triclinic AgLiCdSiSe3S [P1] was studied in hybrid DFT (HSE06), where its formation energy referenced to the I-4 phases of AgLiCdSiS4 and AgLiCdSiSe4 equals 2.134 meV atom⁻¹.